DFT results

Compound; Symmetry; Case; Functional; Remark; Result
Cs2NaRhI4Br2; C2/m; -; r2SCAN+D3(BJ); -; computed direct band gap 1.643 eV
Ca₃SrS₄; P4/mmm, No. 123; uniaxial strain ε = -1.5% along [110]; vdW-DF2; -; atomic volume 25.6 Å^3/atom
Cs4Sn3PbSb4; P3m1; -0.8% biaxial strain in the (10-10) plane; PBEsol; without LO-TO splitting; ω_max(Γ) 158 cm^-1
LaH₂Br; R3̄m, No. 166; at a pressure of 1.5 GPa; LDA; without LO-TO splitting; ω_max(Γ) 1153 cm^-1
PdCaF₆; Fm3̄m, No. 225; same cell size and shape as SrPdF₆; r2SCAN; -; "lowest optical-branch frequency at the BZ center (negative for an imaginary mode) 66.91 cm^-1; direction-averaged optical dielectric constant 2.157; long-wavelength refractive index n∞ averaged over polarisation directions 1.469; birefringence n∥ − n⊥ relative to the optic axis 0.000"
Ag₃LiNa₂C₆; R32, No. 155; +2.25% strain along [112̄0], no Poisson relaxation; PBEsol; -; static k value 5.4
MnRb₂Cl₄Br₂; I4/mmm, No. 139; -; RS-DDH; -; total magnetic moment per atom 0.33 μB per atom
Si₇C₅; P31m, No. 157; -; Tersoff (force field); -; bulk modulus K 297 GPa
Mo₃NbTa₂; P4/mmm, No. 123; -; PET-OMat-S (machine-learned potential); -; atomic volume 16.9 Å^3/atom
RuSn2; I4/mcm; -2% biaxial strain in the (110) plane; r2SCAN; -; "electronic density of states near the Fermi level (within about 0.2 eV) 0.628 states/eV per atom; E(ε) − E(0) 13.15 meV/atom; avg. in-plane stress (+ = tension) -5.550 GPa"
Hg2Cd4SeTe5; P3m1; -; r2SCAN; -; lowest optical-branch frequency at the BZ center (negative for an imaginary mode) 15.42 cm^-1
Ni₂SiO₄ (nickel orthosilicate); Fd3̄m, No. 227; +1.6% biaxial strain in (110), no Poisson relaxation; r2SCAN; -; lowest optical-branch frequency at the BZ center (negative for an imaginary mode) 156.5 cm^-1
GaZn₂AuBa; Imm2, No. 44; -; HSE06; -; computed energy band gap 0.00 eV
BaSrHf2O6; R3; +2.25% shear strain between [0001] and [11-20]; DD-RSH-CAM; -; computed direct band gap 7.603 eV
GeSn₂S₂Se₄; P3m1, No. 156; -; rSCAN; doubtful: it includes the strain energy of another functional's geometry; E_f -0.34 eV/atom
Mg4S3Te; Cm; -; PBEsol; -; E_f -1.24 eV/atom